Computed values

Crystal  Symmetry  Case  Functional  Remark  Result
Ca3Ni4Si4  I-43m  neutral Si-on-Ni antisite, 33-atom cell  r2SCAN meta-GGA  -  D(E) averaged from about 0.4 eV below to about 0.4 eV above EF 0.443 states/eV per atom
trigonal Ta3MoGa2C2  #156  Ge substitutional on Ga (next to 6 Ga and 6 Ta), substitution level 1/8  mBEEF  -  D(E) averaged from about 0.4 eV below to about 0.4 eV above EF 0.414 states/eV per atom
trigonal Hf8Al2C3N3  #164  -  r2SCAN meta-GGA  -  D(E) averaged from about 0.4 eV below to about 0.4 eV above EF 0.241 states/eV per atom
orthorhombic Zr5Si2As  #69  -  r2SCAN+SOC  -  D(E) averaged from about 0.4 eV below to about 0.4 eV above EF 0.776 states/eV per atom
trigonal HfNb2C3  #164  W substitutional on Nb, substitution level 1/8  DFT (PBEsol)  -  D(E) averaged from about 0.4 eV below to about 0.4 eV above EF 0.321 states/eV per atom
hexagonal Cr4ZnC2P  #187  Cd substitutional on Zn, substitution level 1/4  r2SCAN meta-GGA  -  D(E) averaged from about 0.4 eV below to about 0.4 eV above EF 0.647 states/eV per atom; spin polarization ratio near the Fermi energy 45.35 %; total spin magnetic moment of the cell 21.38 μB; maximum site-projected spin moment 1.901 μB
orthorhombic TaAu5  #38  -  r2SCAN meta-GGA  -  D(E) averaged from about 0.4 eV below to about 0.4 eV above EF 0.487 states/eV per atom
cubic Ba2YbReO6  #225  Cl substitutional on O, substitution level 1/24  r2SCAN meta-GGA  doubtful: the run may have ended in a false, metastable or unconverged electronic or spin state  D(E) averaged from about 0.4 eV below to about 0.4 eV above EF 0.891 states/eV per atom